Simulation summary

formula  space group  case  method  remark  result
Be2Br3I  Cm  -  PET-MAD-S 1.6+D3(BJ) (machine-learned potential)  -  formation enthalpy -1.2 eV atom⁻¹
PdNiGaAl  #99  -  DFT (LDA)  -  density of states within about 0.2 eV of the Fermi energy 0.358 states/eV per atom; ⟨v$_{F}$⟩ 7.740 10⁵ m/s
LaY$_{2}$NC$_{2}$  #164  -  DFT (r2SCAN)  -  lattice parameter a 3.609 Å; unit-cell edge length c 9.104 Å; crystallographic density D$_{x}$ 5.737 g cm⁻³; mean nearest-neighbour distance 2.551 Å; d$_{min}$(Y–first shell) 2.498 Å; longest Y bond length in the first coordination shell 2.571 Å
YTiGe  #129  -  r2SCAN+SOC  -  density of states within about 0.2 eV of the Fermi energy 0.931 states/eV per atom
SrCaSn  Pnma  -  hybrid DFT (HSE06)  -  calculated band-gap energy 0.7 eV
Co8N  Fm-3m  -  DFT-PBEsol  -  density of states within about 0.2 eV of the Fermi energy 1.116 states/eV per atom; electron spin polarization in an energy window around E$_{F}$ -54.15 %; highest spin moment of any atom 1.914 μ_B
SnGe$_{2}$Pb$_{5}$  #160  -  SevenNet-l3i5 (machine-learned potential)  doubtful: it relaxed to a cell whose proportions differ from the given one's by over 8%; without LO-TO splitting  ω$_{max}$(Γ) 225 cm⁻¹
Rb$_{2}$ZnO$_{2}$  #139  -  DFT-PBEsol  -  long-wavelength index of refraction (isotropic average) 1.725
YPtAl  #189  -  HSEsol  -  calculated band-gap energy 0.0 eV
CsAgCdSe$_{2}$  #67  -  DFT (r2SCAN)  -  harmonic mean of the directional hole effective masses 0.853 m0; max. Γ phonon freq. (computed cell) 238.0 cm⁻¹
Cs$_{2}$Sn$_{2}$O$_{3}$  #166  -  DFT (LDA)  doubtful  ε(0) 10
solid hydrogen peroxide (HO)  -  at a pressure of 2 GPa  HSE06+D3  -  volume change -7.677 %